DFT results

Task: estimate the r²SCAN result for the (001) surface of LaLuO3 in P2_1/m (t_film = 13.3 Å).
Answer: mean NN distance 2.229 Å, extent of the slab's atomic coordinates along the surface normal 11.92 Å and smallest interatomic separation 2.115 Å

Q: What does PBE give for the (110) surface of HfSiO4 in F-43m (t_film = 5.8 Å)?
A: The mean NN distance is 1.693 Å, the extent of the slab's atomic coordinates along the surface normal is 2.418 Å and the smallest interatomic separation is 1.620 Å.

Q: What does LDA give for the (001) surface of B20 MnGe (t_film = 9.2 Å)?
A: The mean NN distance is 2.365 Å, the extent of the slab's atomic coordinates along the surface normal is 7.836 Å and the smallest interatomic separation is 2.331 Å.

Task: estimate the rev-vdW-DF2 result for a sheet of GeBi2S2Te2 in R3m (2 layers thick).
Answer: mean NN distance 2.875 Å, thickness d from the bottommost to the topmost atom 24.04 Å and average layer spacing d_avg 13.39 Å

Q: What does PBE give for the (010) surface of Ti5CN4 in Immm (t_film = 8.5 Å)?
A: The mean NN distance is 2.045 Å, the extent of the slab's atomic coordinates along the surface normal is 6.543 Å and the smallest interatomic separation is 1.952 Å.

Task: estimate the r²SCAN result for the (0001) surface of C40 CrSi2 (t_film = 10.5 Å).
Answer: mean NN distance 2.396 Å, extent of the slab's atomic coordinates along the surface normal 8.510 Å and smallest interatomic separation 2.332 Å

Task: estimate the PBEsol result for a (111) film of AuCu3 (~11 Å thick, outermost Cu replaced by Pd).
Answer: mean NN distance 2.606 Å, thickness d from the bottommost to the topmost atom 8.809 Å and nearest-neighbor distance between a substituted site and the rest of the film 2.625 Å

Q: What does PBE give for the (0001) surface of Li5Sn2 in R-3m (t_film = 19.8 Å)?
A: The mean NN distance is 2.831 Å, the extent of the slab's atomic coordinates along the surface normal is 19.35 Å and the smallest interatomic separation is 2.778 Å.

Q: What does PBE+D3(BJ) give for a sheet of VS2 in P-3m1 (2 layers thick)?
A: The mean NN distance is 2.332 Å, the thickness d from the bottommost to the topmost atom is 8.604 Å and the average layer spacing d_avg is 5.643 Å.

Task: estimate the r²SCAN result for the (010) surface of Ge2Sb2Te5 in Cm (t_film = 9.0 Å).
Answer: mean NN distance 2.780 Å, extent of the slab's atomic coordinates along the surface normal 6.509 Å and smallest interatomic separation 2.665 Å

Task: estimate the PBEsol result for the (110) surface of Heusler VMn2Al (t_film = 6.1 Å) (remark: doubtful).
Answer: mean NN distance 2.463 Å, extent of the slab's atomic coordinates along the surface normal 4.455 Å and smallest interatomic separation 2.436 Å

Q: What does PBE give for the (100) surface of Ga5AsSb4 in I-4m2 (8.7 Å film)?
A: The mean NN distance is 2.621 Å, the extent of the slab's atomic coordinates along the surface normal is 7.535 Å and the smallest interatomic separation is 2.466 Å.

Task: estimate the PBE result for the (110) surface of MoRu in Pm-3m (8.8 Å film) (remark: doubtful: the cells may differ in a second way, such as a distortion that only some of them made, so their differences needn't come from the stated change).
Answer: mean NN distance 2.692 Å, extent of the slab's atomic coordinates along the surface normal 7.377 Å and smallest interatomic separation 2.689 Å

Task: estimate the PBE result for the (100) surface of CoAuSi2 in Pmn2_1 (t_film = 5.3 Å).
Answer: mean NN distance 2.281 Å, extent of the slab's atomic coordinates along the surface normal 3.720 Å and smallest interatomic separation 2.215 Å

Q: What does LDA give for the (311) surface of γ-Ni (t_film = 8.3 Å)?
A: The mean NN distance is 2.357 Å, the extent of the slab's atomic coordinates along the surface normal is 6.971 Å and the smallest interatomic separation is 2.343 Å.

Q: What does PBE+D3(BJ) give for a sheet of Pt3Se5S in R3 (3 layers thick)?
A: The mean NN distance is 2.474 Å, the thickness d from the bottommost to the topmost atom is 12.43 Å and the average layer spacing d_avg is 4.892 Å.

Q: What does PBE give for the (010) surface of Mg2Cd3SeTe4 in Cm (9.2 Å film)?
A: The mean NN distance is 2.716 Å, the extent of the slab's atomic coordinates along the surface normal is 7.496 Å and the smallest interatomic separation is 2.555 Å.

Task: estimate the PBE+D3(BJ) result for a sheet of TaNb2Se6 in C2/m (layer number N = 1).
Answer: mean NN distance 2.577 Å, thickness d from the bottommost to the topmost atom 3.504 Å, a-axis length 3.440 Å and b 17.91 Å

Q: What does r²SCAN give for the (001) surface of MgPt2Al in P2_1 (t_film = 14.9 Å)?
A: The mean NN distance is 2.566 Å, the extent of the slab's atomic coordinates along the surface normal is 13.60 Å and the smallest interatomic separation is 2.460 Å.

Q: What does PBE give for the (001) surface of simple cubic Ge (t_film = 8.1 Å)?
A: The mean NN distance is 2.647 Å, the extent of the slab's atomic coordinates along the surface normal is 5.294 Å and the smallest interatomic separation is 2.647 Å.

Task: estimate the PBE result for the (001) surface of rock-salt SnSb in Fm-3m (12.4 Å film).
Answer: mean NN distance 2.980 Å, extent of the slab's atomic coordinates along the surface normal 10.21 Å and smallest interatomic separation 2.973 Å

Q: What does PBE+D3(BJ) give for a sheet of HfSeTe in P3m1 (4 layers thick)?
A: The mean NN distance is 2.736 Å, the thickness d from the bottommost to the topmost atom is 22.54 Å and the average layer spacing d_avg is 6.386 Å.

Task: estimate the r²SCAN result for the (110) surface of cubic SrF2 in Fm-3m (t_film = 4.1 Å).
Answer: mean NN distance 2.383 Å, extent of the slab's atomic coordinates along the surface normal 2.086 Å and smallest interatomic separation 2.383 Å

Q: What does PBEsol give for the (110) surface of Zn2SO in P4/mmm (t_film = 4.7 Å)?
A: The mean NN distance is 2.140 Å, the extent of the slab's atomic coordinates along the surface normal is 3.145 Å and the smallest interatomic separation is 1.946 Å.

Q: What does PBE+D3(BJ) give for a sheet of CuSnO2 in P4mm (3 layers thick)?
A: The mean NN distance is 2.025 Å, the thickness d from the bottommost to the topmost atom is 10.20 Å and the average layer spacing d_avg is 4.328 Å.

Task: estimate the PBE result for a (100) film of CsNa2BO3 (~9 Å thick, outermost O replaced by S).
Answer: mean NN distance 1.969 Å, thickness d from the bottommost to the topmost atom 9.656 Å and nearest-neighbor distance between a substituted site and the rest of the film 1.966 Å

Task: estimate the r²SCAN result for the (11-20) surface of TaMoCN in P-6m2 (t_film = 5.8 Å).
Answer: mean NN distance 2.045 Å, extent of the slab's atomic coordinates along the surface normal 4.313 Å and smallest interatomic separation 2.005 Å

Task: estimate the PBE result for the (110) surface of AuIn4 in Ccce (t_film = 8.6 Å).
Answer: mean NN distance 2.835 Å, extent of the slab's atomic coordinates along the surface normal 7.464 Å and smallest interatomic separation 2.811 Å

Task: estimate the PBEsol result for the (010) surface of RbK5Cl6 in C2/m (t_film = 20.0 Å).
Answer: mean NN distance 3.080 Å, extent of the slab's atomic coordinates along the surface normal 17.84 Å and smallest interatomic separation 3.039 Å

Q: What does PBE+D3(BJ) give for a sheet of ordered GaSe0.5S0.5 in P3m1 (4 layers thick)?
A: The mean NN distance is 2.418 Å, the thickness d from the bottommost to the topmost atom is 28.13 Å and the average layer spacing d_avg is 7.768 Å.

Task: estimate the PBEsol result for the (001) surface of TiGe2O6 in C2 (t_film = 11.6 Å).
Answer: mean NN distance 1.760 Å, extent of the slab's atomic coordinates along the surface normal 9.260 Å and smallest interatomic separation 1.740 Å

Task: estimate the r²SCAN result for the (10-10) surface of wurtzite GaSb (t_film = 11.4 Å).
Answer: mean NN distance 2.625 Å, extent of the slab's atomic coordinates along the surface normal 9.308 Å and smallest interatomic separation 2.572 Å